Simulation summary

With PBEsol, we obtain for CuCo<sub>4</sub>WNb<sub>2</sub> (Pmmm, No. 47) a calculated VBM–CBM gap of 0.0 eV.

Calculations on the (100) surface plane of AlGa<sub>2</sub>MgCa (I-4m2, No. 119) (t<sub>film</sub> = 10.6 Å) with r2SCAN+rVV10 yield a surface formation energy of 1.2 J/m2.